Relaxed structures from a DFT study of interstitial H in WSe2 (P63/mmc)

They can include metastable forms and reference structures, such as a clean host or a free molecule. Learned potentials proposed many of the starting structures, and made any amorphous part.

A periodic cell (HSe80W40, net moment 1 μB), relaxed in HSE06:
121
Lattice="6.564 -11.3692 0 3.282 0 12.96 -11.487 -8.5269 0" pbc="T T T"
Se -4.846 -16.153 1.513
Se 1.558 -4.693 1.549
Se -3.273 -18.965 1.585
Se -1.624 -16.116 1.585
Se -6.575 -13.292 1.604
Se -3.281 -13.278 1.585
Se -0.002 -13.262 1.581
Se 3.27 -13.252 1.584
Se -8.21 -10.427 1.567
Se -4.929 -10.44 1.582
Se -1.645 -10.423 1.588
Se 1.639 -10.406 1.582
Se 4.923 -10.408 1.583
Se -6.561 -7.595 1.583
Se -3.289 -7.585 1.582
Se -0.015 -7.574 1.569
Se 3.291 -7.556 1.604
Se -4.929 -4.741 1.58
Se -1.674 -4.733 1.58
Se -0.021 -1.875 1.579
W -4.903 -17.994 3.24
W -1.631 -18.014 3.24
W -6.384 -15.267 3.24
W -3.276 -15.187 3.24
W 0.008 -15.158 3.24
W -8.279 -12.296 3.24
W -4.916 -12.328 3.24
W -1.641 -12.324 3.24
W 1.631 -12.304 3.24
W 4.913 -12.301 3.24
W -9.845 -9.489 3.24
W -6.572 -9.495 3.24
W -3.292 -9.479 3.24
W -0.002 -9.458 3.24
W 3.284 -9.471 3.24
W -4.925 -6.637 3.24
W -1.65 -6.631 3.24
W 1.576 -6.581 3.24
H 3.155 -5.617 3.24
W -3.301 -3.783 3.24
W -0.048 -3.765 3.24
Se -3.272 -18.965 4.895
Se -1.623 -16.116 4.895
Se -6.575 -13.292 4.876
Se -3.28 -13.277 4.896
Se -0.001 -13.262 4.9
Se 3.27 -13.252 4.896
Se -8.21 -10.427 4.913
Se -4.928 -10.44 4.898
Se -1.644 -10.423 4.892
Se 1.64 -10.406 4.898
Se 4.923 -10.408 4.897
Se -6.56 -7.595 4.897
Se -3.288 -7.585 4.898
Se -0.014 -7.574 4.911
Se 3.292 -7.556 4.876
Se -4.928 -4.741 4.9
Se -1.673 -4.733 4.899
Se 1.559 -4.693 4.931
Se -0.02 -1.875 4.901
Se -4.846 -16.153 4.967
Se -1.638 -18.002 8.063
Se -3.277 -15.159 8.064
Se 0.002 -15.16 8.063
Se 3.283 -15.158 8.063
Se -4.921 -12.32 8.062
Se -1.64 -12.317 8.063
Se 1.643 -12.316 8.063
Se 4.924 -12.315 8.064
Se -6.562 -9.476 8.062
Se -3.28 -9.477 8.063
Se 0.001 -9.475 8.063
Se 3.285 -9.473 8.063
Se 6.566 -9.476 8.064
Se -4.921 -6.633 8.062
Se -1.64 -6.632 8.063
Se 1.644 -6.633 8.063
Se 4.926 -6.633 8.062
Se -0.002 -3.788 8.064
Se 3.284 -3.792 8.062
Se 1.641 -0.947 8.063
W -1.637 -16.108 9.722
W 1.644 -16.107 9.719
W -3.279 -13.265 9.721
W 0.002 -13.264 9.719
W 3.283 -13.264 9.721
W -4.921 -10.424 9.719
W -1.639 -10.424 9.721
W 1.643 -10.421 9.72
W 4.925 -10.421 9.722
W 8.208 -10.423 9.72
W -6.561 -7.581 9.719
W -3.28 -7.581 9.719
W 0.002 -7.58 9.719
W 3.285 -7.579 9.72
W 6.568 -7.58 9.72
W -1.64 -4.737 9.72
W 1.641 -4.737 9.719
W 4.925 -4.739 9.72
W 0.001 -1.894 9.721
W 3.283 -1.896 9.718
Se -1.637 -18.004 11.377
Se -3.278 -15.16 11.379
Se 0.005 -15.158 11.377
Se 3.284 -15.159 11.377
Se -4.921 -12.319 11.377
Se -1.638 -12.318 11.379
Se 1.643 -12.316 11.377
Se 4.925 -12.316 11.378
Se -6.562 -9.476 11.375
Se -3.28 -9.476 11.376
Se 0.002 -9.475 11.377
Se 3.284 -9.474 11.378
Se 6.568 -9.474 11.379
Se -4.92 -6.633 11.377
Se -1.639 -6.633 11.377
Se 1.643 -6.632 11.376
Se 4.927 -6.632 11.377
Se 0.001 -3.789 11.377
Se 3.282 -3.789 11.375
Se 1.643 -0.948 11.377

A periodic cell (HSe80W40, charge +1), relaxed in HSE06:
121
Lattice="6.564 -11.3692 0 3.282 0 12.96 -11.487 -8.5269 0" pbc="T T T"
Se -3.286 -18.951 1.583
Se -4.922 -16.11 1.574
Se -1.646 -16.108 1.582
Se -3.277 -13.264 1.581
Se -0.002 -13.267 1.58
Se 3.278 -13.266 1.581
Se -6.54 -13.25 1.567
Se -8.207 -10.418 1.574
Se -4.92 -10.416 1.58
Se -1.64 -10.421 1.582
Se 1.636 -10.429 1.58
Se 4.922 -10.428 1.579
Se -6.567 -7.581 1.582
Se -3.283 -7.577 1.582
Se -0.005 -7.581 1.574
Se 3.28 -7.609 1.567
Se -4.929 -4.739 1.581
Se -1.651 -4.737 1.58
Se 1.614 -4.723 1.566
Se -0.006 -1.892 1.579
W -4.93 -18 3.24
W -1.645 -18.003 3.24
W -6.55 -15.168 3.24
W -3.289 -15.159 3.24
W -0.004 -15.16 3.24
W -8.207 -12.299 3.24
W -4.911 -12.309 3.24
W -1.638 -12.317 3.24
W 1.637 -12.32 3.24
W 4.92 -12.318 3.24
W -9.848 -9.48 3.24
W -6.567 -9.479 3.24
W -3.28 -9.471 3.24
W 0.002 -9.471 3.24
W 3.279 -9.49 3.24
W -4.925 -6.632 3.24
W -1.638 -6.631 3.24
W 1.624 -6.641 3.24
H 3.281 -5.685 3.24
W -3.288 -3.791 3.24
W -0.015 -3.784 3.24
Se -3.286 -18.951 4.896
Se -4.921 -16.109 4.906
Se -1.645 -16.108 4.897
Se -3.276 -13.264 4.899
Se -0.001 -13.267 4.9
Se 3.278 -13.266 4.899
Se -6.54 -13.249 4.913
Se -8.207 -10.418 4.905
Se -4.919 -10.416 4.899
Se -1.64 -10.421 4.897
Se 1.636 -10.429 4.899
Se 4.922 -10.428 4.9
Se -6.566 -7.581 4.897
Se -3.282 -7.577 4.898
Se -0.005 -7.581 4.905
Se 3.28 -7.609 4.913
Se -4.928 -4.739 4.899
Se -1.65 -4.737 4.899
Se 1.614 -4.723 4.913
Se -0.005 -1.892 4.9
Se -1.637 -18.002 8.063
Se -3.278 -15.159 8.064
Se 0.004 -15.16 8.063
Se 3.286 -15.159 8.063
Se -4.918 -12.317 8.064
Se -1.637 -12.317 8.063
Se 1.645 -12.317 8.063
Se 4.927 -12.317 8.063
Se -6.56 -9.474 8.064
Se -3.278 -9.474 8.063
Se 0.004 -9.475 8.064
Se 3.286 -9.476 8.064
Se 6.568 -9.475 8.064
Se -4.919 -6.632 8.063
Se -1.637 -6.632 8.064
Se 1.645 -6.633 8.064
Se 4.927 -6.633 8.064
Se 0.003 -3.79 8.064
Se 3.286 -3.79 8.064
Se 1.645 -0.948 8.063
W -1.637 -16.107 9.72
W 1.645 -16.107 9.72
W -3.277 -13.264 9.72
W 0.004 -13.265 9.72
W 3.286 -13.265 9.72
W -4.919 -10.422 9.72
W -1.637 -10.422 9.72
W 1.645 -10.423 9.72
W 4.927 -10.423 9.72
W 8.21 -10.422 9.72
W -6.56 -7.58 9.72
W -3.278 -7.58 9.72
W 0.004 -7.58 9.72
W 3.286 -7.58 9.72
W 6.568 -7.58 9.72
W -1.637 -4.738 9.72
W 1.645 -4.738 9.72
W 4.927 -4.738 9.72
W 0.004 -1.895 9.72
W 3.286 -1.895 9.72
Se -1.636 -18.002 11.377
Se -3.277 -15.159 11.376
Se 0.005 -15.159 11.377
Se 3.286 -15.159 11.377
Se -4.918 -12.317 11.376
Se -1.636 -12.317 11.376
Se 1.646 -12.317 11.377
Se 4.927 -12.317 11.377
Se -6.559 -9.474 11.377
Se -3.277 -9.474 11.377
Se 0.004 -9.475 11.377
Se 3.286 -9.475 11.377
Se 6.569 -9.475 11.376
Se -4.918 -6.632 11.377
Se -1.637 -6.632 11.377
Se 1.645 -6.632 11.377
Se 4.927 -6.632 11.376
Se 0.004 -3.79 11.377
Se 3.286 -3.79 11.376
Se 1.646 -0.948 11.377

A periodic cell (HSe80W40, charge +1), relaxed in HSE06:
121
Lattice="6.564 -11.3692 0 3.282 0 12.96 -11.487 -8.5269 0" pbc="T T T"
Se -3.292 -18.95 1.583
Se -4.927 -16.109 1.574
Se -1.651 -16.108 1.582
Se -3.282 -13.263 1.581
Se -0.007 -13.267 1.58
Se 3.273 -13.266 1.581
Se -6.545 -13.249 1.567
Se -8.212 -10.418 1.574
Se -4.925 -10.415 1.58
Se -1.645 -10.421 1.582
Se 1.631 -10.429 1.58
Se 4.916 -10.427 1.58
Se -6.572 -7.58 1.582
Se -3.288 -7.576 1.582
Se -0.01 -7.581 1.574
Se 3.275 -7.609 1.567
Se -4.934 -4.738 1.581
Se -1.656 -4.737 1.58
Se 1.609 -4.723 1.566
Se -0.011 -1.892 1.579
W -4.935 -17.999 3.24
W -1.65 -18.003 3.24
W -6.555 -15.168 3.24
W -3.294 -15.159 3.24
W -0.009 -15.159 3.24
W -8.212 -12.299 3.24
W -4.916 -12.308 3.24
W -1.643 -12.317 3.24
W 1.632 -12.32 3.24
W 4.915 -12.318 3.24
W -9.854 -9.48 3.24
W -6.572 -9.478 3.24
W -3.286 -9.47 3.24
W -0.003 -9.471 3.24
W 3.274 -9.49 3.24
W -4.93 -6.632 3.24
W -1.643 -6.63 3.24
W 1.619 -6.641 3.24
H 3.276 -5.685 3.24
W -3.294 -3.791 3.24
W -0.02 -3.783 3.24
Se -3.291 -18.95 4.896
Se -4.926 -16.109 4.906
Se -1.65 -16.108 4.897
Se -3.281 -13.263 4.899
Se -0.006 -13.267 4.9
Se 3.273 -13.266 4.898
Se -6.545 -13.249 4.913
Se -8.212 -10.418 4.905
Se -4.924 -10.415 4.899
Se -1.645 -10.421 4.897
Se 1.631 -10.429 4.899
Se 4.917 -10.427 4.9
Se -6.571 -7.58 4.897
Se -3.287 -7.576 4.898
Se -0.01 -7.581 4.905
Se 3.275 -7.609 4.913
Se -4.934 -4.738 4.899
Se -1.655 -4.737 4.899
Se 1.609 -4.723 4.913
Se -0.011 -1.892 4.9
Se -1.64 -18.002 8.063
Se -3.281 -15.16 8.063
Se 0.001 -15.16 8.063
Se 3.282 -15.16 8.063
Se -4.922 -12.317 8.064
Se -1.64 -12.317 8.063
Se 1.642 -12.318 8.063
Se 4.923 -12.318 8.063
Se -6.563 -9.475 8.063
Se -3.281 -9.475 8.063
Se 0 -9.475 8.063
Se 3.282 -9.476 8.064
Se 6.565 -9.475 8.063
Se -4.922 -6.633 8.063
Se -1.641 -6.633 8.063
Se 1.641 -6.633 8.064
Se 4.924 -6.633 8.064
Se 0 -3.79 8.064
Se 3.282 -3.79 8.064
Se 1.642 -0.948 8.063
W -1.64 -16.107 9.72
W 1.642 -16.107 9.72
W -3.281 -13.265 9.72
W 0.001 -13.265 9.72
W 3.283 -13.265 9.72
W -4.922 -10.422 9.72
W -1.64 -10.422 9.72
W 1.641 -10.423 9.72
W 4.924 -10.423 9.72
W 8.206 -10.423 9.719
W -6.563 -7.58 9.72
W -3.282 -7.58 9.72
W 0 -7.581 9.72
W 3.283 -7.581 9.72
W 6.565 -7.581 9.72
W -1.641 -4.738 9.72
W 1.641 -4.738 9.72
W 4.924 -4.738 9.72
W 0.001 -1.896 9.72
W 3.283 -1.895 9.72
Se -1.639 -18.002 11.376
Se -3.281 -15.16 11.376
Se 0.001 -15.16 11.376
Se 3.283 -15.16 11.377
Se -4.922 -12.317 11.376
Se -1.639 -12.317 11.376
Se 1.642 -12.318 11.377
Se 4.924 -12.318 11.377
Se -6.563 -9.474 11.376
Se -3.281 -9.475 11.376
Se 0.001 -9.475 11.377
Se 3.283 -9.475 11.376
Se 6.565 -9.476 11.376
Se -4.922 -6.632 11.377
Se -1.64 -6.633 11.377
Se 1.642 -6.633 11.376
Se 4.924 -6.633 11.376
Se 0.001 -3.79 11.377
Se 3.283 -3.79 11.376
Se 1.642 -0.948 11.376
